compound & symmetry & theory & result \\
\hline
CCo$_2$Ge$_2$La$_2$ & C2/m & r²SCAN & density 7.12 g/cm³; energy above competing phases -16 meV/atom; cohesive energy 5.24 eV/atom; states at Fermi level 0.48 per eV per atom \\
RbLi6TaO6 & R-3m & r²SCAN & density 4.73 g/cm³; energy above competing phases -24 meV/atom; cohesive energy 4.89 eV/atom \\